Task: estimate the r2SCAN on HSE06 geometries result for a silicon-for-hafnium substitution adjacent to a carbon-for-oxygen substitution in HfZrO4 (hafnium zirconate) [#7] (polar orthorhombic phase, Hf and Zr in alternate (001) planes, charge +1, spin 1/2, on the O site with 2 Hf and 1 Zr at a mean 2.11 Å, about C1 symmetry, nucleus: C with 1 O at 1.44 Å, 1 Si at 1.85 Å and 1 Zr at 2.45 Å, part of the defect and with the most spin) (remark: in a test radical the isotropic part was over 25% off the all-electron value).
Answer: isotropic ¹³C hyperfine coupling a 172 MHz and axial ¹³C hyperfine coupling b (A∥ = a + 2b) 71.8 MHz

Task: estimate the ωB97X-D3(BJ) result for the gas-phase protonolysis TS for Sn(CH3)2F2 + HF → Sn(CH3)F3 + CH4 (via the spin-singlet route).
Answer: H-C distance (forming bond) 1.35 Å and H-C Mayer bond order (forming bond) 0.48

Q: What does DFT-r2SCAN give for a gold-for-carbon substitution in MoC (molybdenum monocarbide) [#187] (remark: not checked against measurements)?
A: The solution energy (against bulk Au and diamond) is 8.60 eV.

Task: estimate the rev-vdW-DF2 result for a bilayer of HfSSe (Se-Hf-S from the bottom) on GaSe midway between AbbA BaC and AbbA CbA stacking (atomic planes listed from the bottom, A/B/C for anions, layers strained to share one in-plane unit cell) (remark: not checked against measurements).
Answer: electrostatic potential step (vacuum above minus below) -5.4 mV

Q: What does DFT-PBEsol give for Sn transport along the coincidence interface of Ru(0001) with TiN(111), Ti-terminated (near-coincidence 16:13 cell, rotated through 13.9°, TiN layer under 0.3% and 0.3% in-plane strain) (remark: the same calculation in r2SCAN missed its lab check; an idealized interface)?
A: The migration barrier of the pair of substitutional Sn and a vacancy on Ru sites (along [2-1-10]) is 2.54 eV and the migration barrier of the pair of substitutional Sn and a vacancy on Ru sites (along [01-10]) is 2.54 eV.

Task: estimate the r2SCAN+rVV10 result for a cluster of 6 Sb atoms on the bare MgO(100) surface (minimum-energy surface-parallel geometry) (remark: the flat form isn't level).
Answer: shortest Sb-Sb distance within the cluster 2.64 Å, shortest distance to a surface O atom 2.98 Å, net Bader charge on the cluster -0.19 e, net Hirshfeld spin moment on the cluster 0.0 μB and adhesion energy against the free cluster frozen in this shape (positive if bound) 1.43 eV

Task: estimate the PBE0-D3(BJ) on r2SCAN+rVV10 geometries result for one Kr atom in amorphous HfAl2O5 network (remark: not checked against measurements; a learned potential made the glass; in some cells one of the path's saddles is unconfirmed, so the barrier may be too low, or a lower path may be missing, or counted from a lower form of the glass).
Answer: barrier to diffusion (highest point of the easiest path through the glass, relative to the lowest site, median over 5 cells) 4.08 eV

Q: What does r2SCAN with semicore states give for an In atom (bonded to 4 O at 2.04 to 2.10 Å) in amorphous In-Ga-Zn oxide (In:Ga:Zn = 2:1:3) (defect-free, quenched sample 3) (remark: such values missed their lab check, which had only other elements; a learned potential made the glass)?
A: The quadrupole coupling C_Q of ¹¹⁵In is -176 MHz.

Task: estimate the DFT-r2SCAN result for an O vacancy with added N near the Al2O3/In0.5Ga0.5As(110) interface (on the amorphous Al2O3 side, 0.3 Å from interface 1 between Al2O3 and the top (110) face of In0.5Ga0.5As) (remark: one site in one model; includes a wider rearrangement of the stack; the carrier is trapped on other atoms nearby; not checked against measurements).
Answer: binding energy (positive if bound) relative to a free N atom (charge +1 before and after) 5.64 eV

Q: What does DD-r2SCAN give for N on O's site next to Sn on Ga's site in InGaZnO4 [P2/m] (with its cations ordered, on the O site with 2 Ga + 2 Zn neighbours at a mean 2.03 Å, net spin 1 μB at charge +1 and 0 μB at charge 0, in a metastable form at charge 0) (remark: such values missed their lab check)?
A: The relaxation energy (charge +1, from the geometry of charge 0) is 1.11 eV, the Huang Rhys factor (charge +1, from the geometry of charge 0) is 38, the effective phonon energy (charge +1, along the +1/0 configuration coordinate) is 25 meV, the relaxation energy (charge 0, from the geometry of charge +1) is 1.24 eV, the Huang Rhys factor (charge 0, from the geometry of charge +1) is 38 and the effective phonon energy (charge 0, along the +1/0 configuration coordinate) is 29 meV.

Task: estimate the RPBE at r2SCAN's lattice result for a phosphorus-for-silicon substitution in zircon (ZrSiO4) (q = -1, point group Cs).
Answer: mean distance from P to 3 O neighbours (for the defect's P) 1.593 Å

Task: estimate the r2SCAN+rVV10 result for a bismuth-for-molybdenum substitution in 3R-moly disulfide [#160].
Answer: Bader charge of the Bi atom (defect charge 0) 1.31 e, Bader charge of the Bi atom (defect charge -1) 1.31 e and Bader charge of the Bi atom (defect charge -2) 1.27 e

Q: What does DFT-HSE06 give for a zinc-for-aluminum substitution adjacent to a hafnium-for-aluminum substitution in alpha-aluminum(III) oxide (q = +1, S = 1/2, approximately C1 symmetry) (remark: HSE06, which gave the structure, may spread the hole too far)?
A: The net spin on all the Al atoms is -0.02 electrons, the net spin on all the Hf atoms is 0.00 electrons, the net spin on all the O atoms is 0.91 electrons and the net spin on all the Zn atoms is 0.10 electrons.

Task: estimate the r2SCAN+rVV10//rev-vdW-DF2 result for the reaction ScCp2Cl* → ScCpCl* + (Cp)* on Al/Sc-terminated Al3Sc(111) precovered with 3.4 CH3CH(CH2)CH3 per nm² (2.03 nm² surface supercell) (remark: the same calculation in rev-vdW-DF2 missed its lab check on clean surfaces' barriers; DFT didn't follow the whole path; it binds differently on the clean surface; the clean surface's value is doubtful).
Answer: energy of the transition state less that on the clean surface, both relative to the gas 3.16 eV

Q: What does PBEsol ΔSCF on r2SCAN+rVV10 geometries give for an N atom (in C8H20N3W; bonded to C and W; one of 2 alike) of the adsorbed product of the step N-W(NtBu)2(NMe2)* + NH3 → N-W(NtBu)2(NH2)* + HNMe2 (earlier: W(NtBu)2(NMe2)2 binds at N-H and loses NMe2 as HNMe2) on β-Si3N4(0001) (6.0 NH2/nm², 6.0 NH/nm²) (adsorption density 0.67 nm⁻²) (remark: its lab check passed, but had no case like this; the product may have lower forms)?
A: The core-level N 1s binding energy (from the vacuum level of the adsorbate-free surface, calibrated to one measured line) is 401.32 eV and the core-level N 1s binding-energy shift (relative to the substrate's own line) is 0.77 eV.

Q: What does HSE06-D3(BJ) on r2SCAN+rVV10 geometries give for a single O atom on a freestanding 1H-MoS2 monolayer with one S vacancy in the top surface (at the penetration transition state) (remark: bonds of the sheet break open; the guest pulls one of the sheet's atoms from its place)?
A: The net spin moment is 2 μB and the theoretical gap between the filled and empty levels at Γ (in a periodic sheet of 80 atoms) is 1.01 eV.

Q: What does DFT-r2SCAN give for Ni at the Σ13 (31-40)[0001] symmetric tilt grain boundary in hcp Ru (0.83 nm² per solute atom) (remark: not checked against measurements; the host has moments that may be an artifact)?
A: The free-surface segregation energy from a substitutional site in bulk Ru (negative if bound) (solute left where the cleavage finds it) is -0.70 eV.

Q: What does r2SCAN+rVV10 give for the reaction O-Fe(C5H5)* + H2O + H2O → O-Fe(OH)* + CpH + H2O (co-reactant's ligand exchange; following O-H* + FeCp2 → O-Fe(C5H5)* + CpH; the grafted Fe is bonded to one O and one OH of the surface) on OH-terminated α-cristobalite SiO2(101), 4.9 single SiOH/nm² (surface cell area 1.63 nm²)?
A: The zero-point correction to the activation barrier (from the adsorbed state) is -0.14 eV, the zero-point correction to the transition-state energy (relative to the separated reactants) is 0.07 eV, the zero-point correction to the co-adsorption energy of both molecules before reaction is 0.21 eV and the zero-point correction to the reaction energy (from the separated reactants to the separated products) is 0.02 eV.

Task: estimate the PBEsol on HSE06 geometries result for Sn on Hf's site next to W on Hf's site in monoclinic HfO2 [P21/c] (charge -1, spin 1/2, about C1 symmetry, nucleus: Hf with 7 O at 2.05 to 2.24 Å, 3.4 Å from the atom with the most spin) (remark: hardly checked against measurements for such a metal; this charge is never the stable one; may be spin-contaminated; the isotropic part lacks core polarization).
Answer: isotropic ¹⁷⁷Hf hyperfine coupling a 17.2 MHz and axial ¹⁷⁷Hf hyperfine coupling b (A∥ = a + 2b) 0.55 MHz

Task: estimate the DFT-r2SCAN result for O at the Σ9 (221)[1-10] symmetric tilt grain boundary in bcc W (substituting for W 0.2 Å from the boundary plane, one solute atom per 0.90 nm²) (remark: this method missed its lab check; the solute relaxes over 1 Å off that site).
Answer: segregation energy from an interstitial site in bulk W (negative if bound) -2.76 eV

Task: estimate the r2SCAN+rVV10 result for one adsorbed Au atom on a (111)-oriented Pt substrate compressed by 1.5% along both in-plane directions (remark: this method missed its lab check on metal adatoms; the program warned about an electronic state).
Answer: adsorption energy from the free atom (negative if bound) -3.248 eV

Task: estimate the rev-vdW-DF2//r2SCAN+rVV10 result for the etch step CHF3(g) → CHF (on 1 Ni) + 2 F (each on 1 Al) (CHF3 breaking its C-F bond) on NiAl (110) surface, no adsorbates (surface unit cell of 0.92 nm²) (remark: not checked against measurements; its electronic state is in doubt).
Answer: activation barrier (from the adsorbed state) 1.02 eV, transition-state energy (relative to the separated reactants) 0.86 eV, reverse barrier 2.21 eV and overall barrier (largest rise from any state to a later one) 1.02 eV

Q: What does r2SCAN+rVV10 give for the etch step (*Ge)2(*GeH)Ge• + HCl(g) → (*Ge)2(*GeH)GeCl + H(g) (the dangling bond taking Cl from HCl) on Ge(100)-(2×1), with one H on each dimer atom (1.28 nm² cell) (remark: this method missed its lab check on barriers; semilocal DFT tends to lower or remove radicals' barriers)?
A: The activation barrier (from the adsorbed state) is 1.04 eV, the transition-state energy (relative to the separated reactants) is 0.80 eV, the reverse barrier (from the adsorbed products) is 0.04 eV and the overall barrier (largest rise from any state to a later one, desorption included) is 1.04 eV.

Q: What does DFT-HSE06 give for Si on Ga's site with added H near the interface of Si3N4 on the polar faces of GaN (3.3 Å into the GaN from interface 1, the Ga face, (0001), of GaN against Si3N4) (remark: one site in one model; not checked against measurements)?
A: The binding energy (positive if bound) relative to a free H atom (charge 0 before and after) is 1.43 eV and the binding energy (positive if bound) relative to a free H atom (Fermi level at the CBM of GaN) is 1.25 eV.